DFT results

tetragonal TiTaN2 in I41/amd, substitutional Mn impurity at the Ti site, chemically ordered alloy by r²SCAN => QTAIM atomic charge q(Mn) 1.33 e, local magnetic moment on Mn 4.00 μB, V_rel 1.8 Å^3, d_min(Mn-N) 2.17 Å
hexagonal titanium diboride in P6/mmm, Mn diffusion via vacancies, substitutional on the Ti site, paired with V_Ti by r²SCAN => net Bader charge of the Mn atom in the transition state 0.80 e, transition-state manganese magnetic moment 2.83 μB, V_rel (saddle point) 3.1 Å^3, shortest Mn–B separation in the transition-state geometry 2.26 Å, shortest Mn–Ti separation in the transition-state geometry 2.54 Å
IrO2 in P42/mnm, Mn migration by the interstitial mechanism by r²SCAN => QTAIM charge of Mn in the ground-state configuration 1.45 e, Mn magnetic moment in the lowest-energy configuration 3.47 μB, relaxation volume Ω_rel of the lowest-energy state 11.8 Å^3, d_min(Mn-O) in the lowest-energy configuration 1.94 Å, d_min(Mn-Ir) in the lowest-energy configuration 2.50 Å
ScAl in Pm-3m, Mn on Sc's site by r²SCAN => QTAIM atomic charge q(Mn) -0.24 e, local magnetic moment on Mn 3.73 μB, V_rel -7.9 Å^3, d_min(Mn-Al) 2.76 Å, d_min(Mn-Sc) 3.38 Å